Simulation summary

Formula, Case, Theory, Remark, Result
Si(110) slab with H atoms on the remaining surface sites, "band of the rock of SiH3 bonded to Si (mixed with the motion of the slab's own bonds; 2 modes per cell) at the reacting site after the step SiH3Cl(g) → SiH3* + Cl* (at two bonded surface atoms (bare Si and bare Si)), 1.3 nm² surface cell", DFT-PBEsol, "not checked against measurements; the product may have lower forms; rough, from few k-points", "infrared intensity per cell, sum of the two in-plane polarizations 36 km/mol"
H/Ge(100)-(2×1) at 1 ML coverage (one H on each dimerized Ge), "band of the rock of CH3 bonded to N (the highest in wavenumber of 3 such; one mode per cell) at the reacting site after the step Ge-H* + SiMe3(NMe2) → Ge-NMe2* + SiHMe3, 1.3 nm² surface cell", DFT-PBEsol, "not checked against measurements; the product may have lower forms; rough, from few k-points", "infrared intensity per cell, sum of the two in-plane polarizations 4.4 km/mol"
α-cristobalite SiO2(101) with 4.9 single silanols per nm², "band of the skeletal bend at CH bonded to two C and Hf (the lower in wavenumber of 2 such; 2 modes per cell) at the reacting site after the step O-H* + HfCp(NMe2)3 → O-Hf(C5H5)(NMe2)2* + HNMe2, 1.6 nm² cell", DFT-PBEsol, "not checked against measurements; the product may have lower forms; rough, from few k-points", "infrared intensity per cell, sum of the two in-plane polarizations 0.8 km/mol"
bare β-Si3N4(0001), "band of the umbrella of CH3 bonded to N (4 modes per cell) at the reacting site after the step Hf(NEtMe)4 → Hf(NEtMe)3* + NEtMe*, 1.5 nm² cell", rev-vdW-DF2, not checked against measurements; the product may have lower forms, absolute IR intensity A per cell (E-field perpendicular to the surface) 4.0 km/mol